{"compound": "YScAlInN4", "space_group": "Cm", "method": "WC", "hole mass (harmonic mean over directions) [m_e]": 0.407}
{"compound": "rhombohedral BaTiO3", "space_group": "R3m", "method": "PBEsol", "remark": "doubtful", "hole mass (harmonic mean over directions) [m_e]": 1.532}
{"compound": "Al1 In1 Te3", "space_group": "Cmc21", "method": "r2SCAN+D3(BJ)", "remark": "doubtful", "hole mass (harmonic mean over directions) [m_e]": 0.724}
{"compound": "Ge1 Se1 Te3 Zr1", "space_group": "Cmc21", "system": "sheet, 1 ML", "method": "rVV10", "hole mass (harmonic mean over directions) [m_e]": 0.449}